Simulation summary

formula; space group; system; theory; remark; result
the reaction Ru(CH3)* + O* → Ru(CH2)* + OH* on Ru(0001); -; -; rev-vdW-DF2; -; "breaking C-H bond distance at the TS 1.43 Å; forming H-O bond distance at the TS 1.25 Å; ν_imag of the transition state (magnitude, slab frozen) 1496 1/cm; total net Bader charge of the adsorbed species in the TS geometry -0.83 e; ZPE(TS) − ZPE(reactant state) -0.14 eV"
polar orthorhombic (Pca21) HfO2 with Si on 3.12% of the cation sites and uncompensated vacancies on 1.56% of the O sites; -; stress-free, one quasi-random Hf31SiO63 cell; r2SCAN; not checked against measurements; "isotropic aggregate bulk modulus, (K_V + K_R)/2 208 GPa; shear modulus G (VRH) 108 GPa"
H_i in a-In-Zn-O (In:Zn = 1:2); -; -; DD-PBE0 + transition-state theory with r2SCAN prefactors; "a learned potential made the glass; the activation energy is too high, to judge by measurements"; inter-sample standard deviation of the diffusivity activation energy, charge state +1, between 100 and 400 °C 0.13 eV
gas-phase electron-impact dissociative ionization e + NbOCl3 → NbOCl2⁺ + Cl + 2e; -; -; B2GP-PLYP-D3(BJ)//ωB97X-D3(BJ); not checked against measurements; 0 K thermochemical limit for the reaction 13.09 eV
the first transition state in the aqueous cleavage of the Sn-O bond of Sn(OH)3-OZn(OH)(H2O)2 (a cluster model of an oxide of In, Ga, Zn or Sn, such as IGZO or ITO) by HF2⁻; -; "3 further explicit waters, etchant at 1 mol/L, a path on which the metal first binds the new group; at this point: Sn-F forms"; B3LYP-D4/C-PCM; -; "d(Sn–O) for the bond to the leaving group 2.113 Å; absolute value of the imaginary frequency 101 1/cm; Sn···F distance for the bond being formed 2.920 Å; entering group–reaction centre–leaving group angle 73 °"
non-crystalline In–Ga–Zn oxide with [In]:[Ga]:[Zn] = 1:4:1; -; "In atom (with a share of the trapped electrons; neighbours O at 2.09, 2.14, 2.24, 2.31 and 2.59 Å; nearest metal In at 2.82 Å; 3.92 Å from the defect) at interstitial H (charge -1; as a hydroxyl; nearest metals Ga at 2.4 Å, Ga at 2.5 Å, In at 2.6 Å, Ga at 2.7 Å and In at 2.9 Å)"; LAK ΔSCF on r2SCAN geometries; "not checked against measurements; a learned potential made the glass; metals trap two of the electrons, and in HSE06 such forms are almost never as stable as charge +1; includes a lasting rearrangement of the glass; without the cell's charged background, about 0.2 eV higher per unit of positive charge"; In 3d binding energy relative to the average for indium in the defect-free film -0.43 eV
gas-phase reaction Zn(CH3)2 + N2H4 → Zn(NH2NH)(CH3) + CH4; -; -; ωB97M-V//ωB97X-D3(BJ); -; "ratio of the Eckart tunneling-corrected to the uncorrected rate constant for the highest TS at 100 °C 7.6; ratio of the Eckart tunneling-corrected to the uncorrected rate constant for the highest TS at 200 °C 3; ratio of the Eckart tunneling-corrected to the uncorrected rate constant for the highest TS at 300 °C 2; ratio of the Eckart tunneling-corrected to the uncorrected rate constant for the highest TS at 400 °C 1.6"
monoclinic HfO2; -; defect pair of a F dopant on an O site and H at an interstitial site (F_O–H_i), on the O site with 3 Hf neighbours at a mean 2.08 Å, net spin 0 μB at charge +2 and 1 μB at charge +1; DD-r2SCAN; "one charge is never the lowest (negative U); the pair isn't bound at some charges"; "ΔQ (+2/+1) 2.48 amu^½ Å; largest shift in atomic position between the relaxed +2 and +1 charge states 0.20 Å"
Fe3Al2Si4; No. 63; r2SCAN structure, axes a < c < b; PBEsol; -; ballistic conductance per unit area across the (111) plane 0.490 ×10¹⁵ S/m²
wurtzite Zn0.67Mg0.33O with Al on 12.5% of the cation sites and compensating vacancies on 6.25% of the cation sites; -; stress-free, one quasi-random Zn23Mg16Al6O48 cell, single domain; r2SCAN; not checked against measurements; "stiffness matrix element C11 190 GPa; stiffness matrix element C12 105 GPa; stiffness matrix element C13 89 GPa; stiffness matrix element C33 158 GPa; stiffness matrix element C44 44 GPa"
GaAs; -; O dopant on an As site (OAs), charge +1, no free-carrier scattering, 1e20 defects/cm³; r2SCAN + T-matrix and Boltzmann transport; this method missed its lab check on dopants that give free carriers; lattice thermal conductivity at room temperature with defect scattering from the mass difference only 36.6 W/(m·K)
NH2OH + Si(OH)2(SiH3)2 reaction yielding Si(OH)2(ONH2)(SiH3) + SiH4 in water; -; undissociated molecules at 1 mol/L in pure water, no explicit solvent; ωB97M-V/SMD//B3LYP-D4; checked against only a few measurements; "ΔG at 25 °C -116.1 kJ/mol; ΔE_elec of reaction -112.9 kJ/mol"
monoclinic ZrO2; No. 14; N at an interstitial site (N_i), charge +1, atom: Zr with 7 O at 2.07 to 2.33 Å and 1 N at 2.47 Å, 2.5 Å from the defect; r2SCAN ΔSCF; such values missed their lab check, which had only other elements; "Zr 3d binding energy shift with respect to the pristine bulk 0.10 eV; initial-state term of ΔE_B(Zr 3d) (defective minus perfect crystal) 0.19 eV; screening contribution to the Zr 3d binding-energy shift with respect to the pristine crystal -0.09 eV"
polar orthorhombic (Pca21) ZrO2 with Gd on 6.25% of the cation sites and compensating vacancies on 1.56% of the O sites; -; clamped to the polar phase's (111) plane at 0% biaxial strain, in its own lowest orientation, one quasi-random Zr30Gd2O63 cell; HSE06 on r2SCAN+rVV10 geometries; "not checked against measurements; 4f levels left out"; "E_HOMO − E_HOMO(polar Pca2_1 film), anion-aligned 0.00 eV; conduction-band-minimum shift from the polar Pca21 film's value, anion-aligned 0.00 eV"
clean germanium (001) surface with a 2×1 reconstruction; -; "reaction Sn (second layer) + Ge (top layer) → Sn (top layer) + Ge (second layer) (direct exchange between the top two layers; the two bonded atoms swap places directly, with no adatom or vacancy to help), 2.56 nm² cell"; transition-state theory on rev-vdW-DF2//r2SCAN+rVV10; "not checked against measurements; a bare dimer is flat rather than buckled in some state; a structure isn't fully relaxed; its electronic state is in doubt"; "log10(k/s⁻¹) at 300 °C 4.8; log10(k/s⁻¹) at 400 °C 6.1; log10(k/s⁻¹) at 500 °C 7.0"
Al(C2H5)3Cl adsorbate on Al3Ta(110), Al-terminated; -; -; RPBE//rev-vdW-DF2; the same calculation in rev-vdW-DF2 missed its lab check; ΔE_f [Al(s), CH4(g), HCl(g), H2(g) reference] 3.48 eV
clean amorphous InGaZnO4 surface; -; "surface O atom (bonded to Ga and 3 In; 2.9 Å below the adsorbate-free surface's top heavy atom) beside reacted HF (split into F (on In and Zn) and H (on O)), coverage 0.86 per nm²"; r2SCAN+rVV10; "one small patch, and a learned potential made the glass; other products may be lower"; "bond length d(O-Ga) 1.86 Å; shortest O–In bond length 2.19 Å; d_max(O–In) 2.37 Å"
gas-phase dissociative electron attachment e⁻ + Ta(NtBu)F → Ta(NtBu) + F⁻; -; -; ωB97M-V//ωB97X-D3(BJ); "not checked against measurements; spin-contaminated"; 0 K thermochemical limit for the reaction 2.81 eV
clean Ge(001)-2×1; -; "reaction SiH4(g) → SiH3* + H* (dissociative adsorption; SiH3 goes to the P atom and H to the Ge atom) at the two atoms of one dimer (bare Ge and bare P), 2.56 nm² cell"; RPBE//r2SCAN+rVV10; not checked against measurements; "adsorption energy of the reactant before it reacts (negative values mean binding) 0.12 eV; energy of the product relative to the separated reactants -0.75 eV"
antiperovskite Sc3InC; -; r2SCAN structure; PBEsol + Boltzmann transport with a constant mean free path; "not checked against measurements; its Fermi surface is small, so slight doping could change this greatly"; "three-axis average of the transverse orbital MR at a field-mean free path product of 100 T nm 5.6 %; three-axis average of the transverse orbital MR at a field-mean free path product of 1000 T nm 180 %; longitudinal orbital magnetoresistance Δρ/ρ at Bℓ = 100 T nm, averaged over three axes 1.3 %; longitudinal orbital magnetoresistance Δρ/ρ at Bℓ = 1000 T nm, averaged over three axes 11 %"
cubic BAs; No. 216; In dopant on a B site (InB), neutral, 1e20 defects/cm³; r2SCAN + T-matrix and Boltzmann transport; this method missed its lab check; "reduction in lattice thermal conductivity at room temperature 91 %; extra thermal resistivity at room temperature 6.9 m K/kW"
amorphous In-Ga-Zn oxide (In:Ga:Zn = 4:1:1); -; In atom (bonded to 5 O at 2.04 to 2.24 Å), defect-free, quenched sample 3; r2SCAN with semicore states; "such values missed their lab check, which had only other elements; a learned potential made the glass"; C_Q(¹¹⁵In) 252 MHz
interface-adjacent H interstitial in the Al2O3/GaN(0001) heterostructure; -; 5.1 Å into the amorphous Al2O3 from interface 1, the Ga face, (0001), of GaN against Al2O3, bonded to 1 O at charge +1, bonded to 1 Al at charge -1, Fermi level at the VBM of GaN, against H2 molecules; HISS; "one site in one model; the H stays a proton, with its electrons on the stack's own atoms; not checked against measurements"; E_f (q = 0) 2.35 eV
β-Si3N4; -; defect pair of a Ge dopant on a Si site and a N vacancy defect (GeSi–VN), on the N site with 3 Si neighbours at a mean 1.74 Å, net spin 0 μB at charge -1 and 1 μB at charge -2, in a metastable form at charge -1; HSE06 + one-dimensional multiphonon theory; "from an extrapolated curve; such values missed their lab check badly, and real capture can be far faster"; "σ_n (direct multiphonon, 300 K, q = -1) 1.2e-18 cm²; σ_n (direct multiphonon, 150 K, q = -1) 1.9e-19 cm²; σ_n (direct multiphonon, 450 K, q = -1) 2.7e-18 cm²; direct multiphonon rate coefficient for electron capture at room temperature into the defect with initial charge q = -1 1.7e-11 cm³/s; activation energy of the electron capture cross-section near 300 K, charge state -1 0.06 eV"
bixbyite In2O3; -; Al dopant on an In site (AlIn), on the In site with 6 O neighbours at a mean 2.18 Å, net spin 1 μB at charge +1 and 0 μB at charge 0, in a metastable form at charge +1; DD-r2SCAN; "the host also self-traps holes; from an extrapolated curve; such barriers missed their lab check, and real ones can be far lower"; "classical barrier for hole capture at charge state 0 (configuration-coordinate diagram) 0.00 eV; nonradiative hole capture barrier in the Marcus approximation, charge state 0 before capture 0.02 eV"
WCoB; Pnma; r2SCAN structure, axes b < a < c; PBEsol + Boltzmann transport with a constant mean free path; the same calculation in r2SCAN missed its lab check; "low-field ordinary Hall constant at 295 K for a field applied along the a direction (positive if hole-like) 6.30 ×10⁻¹⁰ m³/C; ordinary Hall effect (OHE) coefficient in a weak b-axis magnetic field at 295 K (negative for electrons) 6.37 ×10⁻¹⁰ m³/C; 295 K low-field ordinary Hall coefficient (B along c, electrons negative, holes positive) -7.64 ×10⁻¹⁰ m³/C; orientationally averaged weak-field ordinary Hall coefficient at 295 K 1.68 ×10⁻¹⁰ m³/C"
non-crystalline In–Ga–Zn oxide with [In]:[Ga]:[Zn] = 1:1:4; -; "Zn atom (with a share of the trapped electrons; neighbours O at 1.96, 2.00 and 2.08 Å; nearest metal Zn at 2.58 Å; 5.12 Å from the defect) at interstitial H (charge -1; as a hydroxyl; nearest metals Zn at 2.5 Å, In at 2.5 Å, Zn at 2.6 Å, Zn at 2.6 Å and In at 2.7 Å)"; LAK ΔSCF on r2SCAN geometries; "not checked against measurements; a learned potential made the glass; it may ionize in a larger cell; metals trap two of the electrons, and in HSE06 such forms are almost never as stable as charge +1; includes a lasting rearrangement of the glass; without the cell's charged background, about 0.2 eV higher per unit of positive charge"; Zn 2p binding energy relative to the average for zinc in the defect-free film -0.30 eV
second transition state in the aqueous oxidation of the Si-Si bond of Si(SiH3)2(OH)-SiH3 (a cluster model of silicon) by H2O2; -; "6 further explicit waters, etchant at 1 mol/L, multistep oxidation; at this point: Si-O forms, Si-Si breaks, O-O breaks and 2 H transfers"; B3LYP-D4/C-PCM; -; "d(Si–Si) for the bond to the leaving group 2.495 Å; absolute value of the imaginary frequency 369 1/cm"
α-cristobalite SiO2(101) at a hydroxyl coverage of 4.9 nm⁻² (one OH per silanol Si); -; reaction O-H* + SiH3(NiPr2) → O-SiH2(NiPr2)* + H2 (first ligand exchange), 1.63 nm² cell; r2SCAN+rVV10; charges from the smooth valence density; "net Bader charge of the reacting O at the TS -1.53 e; net Bader charge of the reacting Si at the TS 2.83 e"
pair of neutral Ne and Pt atoms in vacuum; -; lowest electronic state found, relative to the separate atoms; scalar-relativistic r2SCAN; not checked against measurements; "energy relative to the separated atoms at R = 0.25 Å 7472.4 eV; energy relative to the separated atoms at R = 0.3 Å 4778.8 eV; energy relative to the separated atoms at R = 0.35 Å 3198.4 eV; energy relative to the separated atoms at R = 0.4 Å 2229.2 eV; energy relative to the separated atoms at R = 0.45 Å 1597.5 eV; energy relative to the separated atoms at R = 0.5 Å 1162.2 eV"
polar orthorhombic (space group No. 29) HfO2 with Sn on 3.12% of cation sites and uncompensated V_O on 3.12% of the O sublattice; -; stress-free, one quasi-random Hf31SnO62 cell, uniform polarization reversal through the tetragonal structure; r2SCAN+rVV10; "this method missed its lab check; real films switch at far lower fields"; "intrinsic coercive field from the maximum slope of the switching path, forward 15.0 MV/cm; intrinsic coercive field from the maximum slope of the switching path, backward 14.7 MV/cm"
Ta(NtBu)(NEt2)3 adsorbed on bare TiN(100); -; coverage 0.56 per nm², intact; r2SCAN+rVV10; -; "d_min(C_ads-Ti_surf) 2.74 Å; d_min(N_ads-Ti_surf) 2.28 Å; d_min(Ta_ads-N_surf) 2.39 Å; largest change in Ta-N bond length on adsorption 0.168 Å; largest change in C-N bond length on adsorption 0.032 Å; largest Δd(C-C) on adsorption 0.012 Å"